[HISS] rhombohedral KHS (potassium bisulfide) (space group R3m), (11-20)-oriented surface, slab thickness = 7.4 Å: ionization energy = 5.80 eV
[HSE06 hybrid DFT] hexagonal NaO (disodium peroxide) (space group P63/mmc), (11-20)-oriented surface, slab thickness = 5.5 Å: ionization energy = 4.10 eV
[DFT-LDA] trigonal Hf2SnSe6 (space group P-31m), sheet, 3 monolayers: ionization energy = 5.96 eV
[rVV10] Ga6Te5Se (space group Cm), sheet, 2 layers (remark: doubtful): ionization energy = 5.03 eV
[HSE06 hybrid DFT] ScCuO2, (11-20) film, t ≈ 10 Å, outermost Sc atoms replaced with In: ionization energy = 4.99 eV
[rVV10] monoclinic Bi3SbGa2Te9 (space group Cm), sheet, 2 monolayers: ionization energy = 5.14 eV
[r2SCAN meta-GGA] InAl4P2As3 (space group Imm2), (100) surface, 8.0 Å film: ionization energy = 5.40 eV
[MGGAC] trigonal MgCd2Zn3S6 (space group P31m), (10-10)-oriented surface, slab thickness = 5.9 Å: ionization energy = 6.70 eV
[rVV10] TeSe2 (space group R-3m), sheet, 3 layers: ionization energy = 5.69 eV
[rVV10] tetragonal CaFAt (space group P4/nmm), sheet, 2 monolayers: ionization energy = 5.83 eV
[HLE16] rhombohedral CsIF6 (cesium hexafluoroiodate(V)) (space group R-3), (11-20)-oriented surface, slab thickness = 8.1 Å: ionization energy = 10.07 eV
[HISS+SOC] monoclinic Sr4BiBr5 (space group C2/m), (1 0 0)-oriented surface, slab thickness = 9.2 Å: ionization energy = 3.60 eV
[GGA-PBEsol] rhombohedral Ga3AlAs3Sb (space group R3m), (11-20)-oriented surface, slab thickness = 6.1 Å: ionization energy = 4.98 eV
[GGA-PBEsol] monoclinic CdSnO3 (cadmium metastannate) (space group P21/m), (0 1 0)-oriented surface, slab thickness = 8.1 Å: ionization energy = 5.97 eV
[r²SCAN+rVV10] cubic cesium sodium iron chloride, (1 1 0)-oriented surface, slab thickness = 7.3 Å: ionization energy = 6.69 eV
[r2SCAN meta-GGA] orthorhombic Ta3O7F (space group Cmmm), (0 1 0)-oriented surface, slab thickness = 5.3 Å: ionization energy = 6.15 eV
[HISS+SOC] tetragonal Ba2SeTe (space group P4/mmm), (1 1 0)-oriented surface, slab thickness = 13.5 Å: ionization energy = 4.86 eV
[GGA-PBEsol] orthorhombic Cd3ZnTe4 (space group Pmc21), (0 1 0)-oriented surface, slab thickness = 15.6 Å: ionization energy = 5.19 eV
[GGA-PBEsol] CrI3 (chromium(III) iodide), sheet: ionization energy = 5.64 eV
[GGA-PBEsol] monoclinic InGa3AlSb5 (space group Cm), (0 1 0)-oriented surface, slab thickness = 4.4 Å: ionization energy = 4.89 eV
[HISS] monoclinic FrVTe2 (space group C2/c), (0 0 1)-oriented surface, slab thickness = 5.6 Å (remark: doubtful: this k-mesh is coarse for a metal): ionization energy = 5.36 eV
[DFT-LDA] MgSnGe2O6 (space group C2/c), (001) surface, 5.4 Å film: ionization energy = 6.70 eV
[HISS] orthorhombic K2TlPO4 (space group Imm2), (1 0 0)-oriented surface, slab thickness = 11.3 Å: ionization energy = 6.09 eV
[HSE06 hybrid DFT] monoclinic CuAlSTe (space group Cc), (0 1 0)-oriented surface, slab thickness = 7.9 Å: ionization energy = 5.83 eV